Computed values

Compound & Symmetry & Case & Theory & Remark & Result \\
\hline
orthorhombic VCoO$_4$(100) slab & Cmcm & thickness t = 8.1 Å & HISS & doubtful & largest spin moment on one atom 0.815 μB \\
monoclinic Pd$_2$Co$_2$Ti$_3$As$_4$ & Pm & Au substitutional on Pd (Au$_\text{Pd}$) (10-fold site), 1 out of 6 & MS1 & - & density of states within about 0.4 eV of the Fermi level 0.577 states/eV per atom \\
cubic Sn$_2$Ni & Fm-3m & neutral Sn monovacancy (V$_\text{Sn}$), simulation box of 24 atoms & LDA & doubtful & density of states within about 0.4 eV of the Fermi level 0.455 states/eV per atom \\
SrCoSi & P4/nmm & - & SevenNet-0 (machine-learned potential) & doubtful: it relaxed to a cell whose proportions differ from the given one's by over 8%; without LO-TO splitting & top optical phonon 378 cm⁻¹ \\
monoclinic ZnMg$_2$N$_2$(100) slab & C2/m & thickness t = 4.6 Å & HSE06 & - & theoretical smallest direct gap 0.855 eV \\
rhombohedral CuRh$_3$(11-20) slab & R-3m & thickness t = 8.0 Å & LDA & - & density of states within about 0.2 eV of the Fermi level 1.452 states/eV per atom \\
orthorhombic NiFe$_2$(100) slab & Pnma & thickness t = 10.0 Å & BLYP & doubtful: it includes the strain energy of another functional's geometry & surface energy 1.91 J/m² \\
tetragonal In$_4$Ag$_3$Ba & P4/mmm & Rb substitutional on Ba (Rb$_\text{Ba}$), 1 out of 4 & r²SCAN & - & substitution energy 1.59 eV \\
monoclinic Sn$_2$Zn$_2$Sr$_3$ & C2/m & Ca substitutional on Sr (Ca$_\text{Sr}$) (12-fold site), 1 out of 15 & r²SCAN & - & density of states within about 0.4 eV of the Fermi level 0.421 states/eV per atom \\
hexagonal Nb$_4$GeC$_2$Sb & P-6m2 & Al substitutional on Ge (Al$_\text{Ge}$), 1 out of 4 & r²SCAN+rVV10 & - & density of states within about 0.4 eV of the Fermi level 0.447 states/eV per atom \\
monoclinic InY$_4$S$_2$ & P2$_1$/m & neutral native Y interstitial (Y$_\text{i}$), vs. pure elements, 28 atoms/cell & PBEsol & - & defect formation energy 3.38 eV \\
monoclinic Nb$_2$PdSe$_6$ & C2/m & neutral native Nb interstitial (Nb$_\text{i}$), simulation box of 27 atoms & rVV10 & - & density of states within about 0.4 eV of the Fermi level 0.367 states/eV per atom \\
monoclinic Mg$_8$C$_8$GeN$_{15}$ & C2/m & widely separated impurity pair & AM05 & - & net spin moment of the cell 2 μB; largest spin moment on one atom 0.274 μB \\
rhombohedral MoScO$_2$(11-20) slab & R-3m & thickness t = 4.5 Å & r²SCAN & doubtful: a missing or small moment may come from starting with too little spin, or none & density of states within about 0.2 eV of the Fermi level 0.443 states/eV per atom \\
monoclinic Rh$_2$OsFeLa$_4$Si$_8$ & Cm & - & MACE-MPA-0 (machine-learned potential) & - & shear modulus (Hill average) 68.82 GPa; Young's modulus (Hill average) 170.0 GPa; highest zone-centre vibration of the computed cell 353.1 cm⁻¹; energy of mixing from La2FeRhSi4 and La2OsRhSi4 in the Amm2 structure 0.631 meV/atom; Poisson's ratio (Hill average) 0.235; longitudinal speed of sound in a polycrystal 5.418 km/s \\
monoclinic Y$_4$SbBi$_3$ & P2/c & neutral Y monovacancy (V$_\text{Y}$) (next to 4 Bi and 2 Sb), simulation box of 32 atoms & r²SCAN & - & mean outward shift of the defect site's first shell of neighbours -0.035 Å; largest shift of a host atom 0.087 Å \\
monoclinic La$_4$Sb$_3$O$_4$ & C2 & neutral La monovacancy (V$_\text{La}$) (site 2 of 3), vs. pure elements, 33 atoms/cell & HSE06 & doubtful: it includes the strain energy of another functional's geometry & defect formation energy 6.69 eV \\
tetragonal SnCs$_2$Cl$_2$At$_2$(100) slab & I4/mmm & thickness t = 13.9 Å & r²SCAN+D3(BJ)-ATM & - & ionization potential 4.73 eV \\
HfTaSi & - & (001) film, about 7 Å thick (on the ordered crystal's own axes), with Zr for the outermost Hf & PBEsol & - & mean distance to the nearest neighbour 2.712 Å; height between the outermost atoms 4.823 Å; distance from a replaced site to the nearest atom of the rest of the film 2.725 Å \\
hexagonal Al$_3$PAs$_2$(10-10) slab & P6$_3$mc & thickness t = 6.9 Å & HSE06 & - & theoretical smallest direct gap 2.485 eV \\
Ag2GeS3 & Cc & (010) surface, 6.0 Å film & r²SCAN & - & ionization potential 6.00 eV \\
2H-copper aluminum oxide & P6$_3$/mmc & Ru substitutional on Al (Ru$_\text{Al}$), with 12.5% ruthenium & r²SCAN & - & net spin moment of the cell 1 μB; largest spin moment on one atom 0.693 μB \\
L10 PtV(110) slab & - & thickness t = 9.4 Å & r²SCAN & - & surface energy 2.86 J/m² \\
Ti3Zn2N & P4132 & - & PET-MAD-S 1.6 (machine-learned potential) & - & bulk modulus 156 GPa \\